Simulation summary

C-type Y<sub>2</sub>O<sub>3</sub>, Al<sub>Y</sub>-Zr<sub>Y</sub> associate, charge 0, spin 1/2, on the Y site with 6 O at a mean 2.28 Å and the Y site with 6 O at a mean 2.28 Å, about C1 symmetry, nucleus: Y with 6 O at 2.24 to 2.42 Å, with the most spin by PBEsol on HSE06 geometries (remark: hardly checked against measurements for such a metal; the orbital term is left out, and may be large; the isotropic part lacks core polarization) -> A<sub>iso</sub>(⁸⁹Y) -49.0 MHz, Y-89 axial HFCC b (A∥ = a<sub>iso</sub> + 2b) -3.79 MHz